Calculated properties

Compound	Symmetry	Functional	Computed G0W0 band gap without excitonic effects [eV]
caesium phosphate	#121	G0W0 from r2SCAN, before the exciton	6.19
Rb4CdCl6	#167	G0W0 from r2SCAN, before the exciton	7.02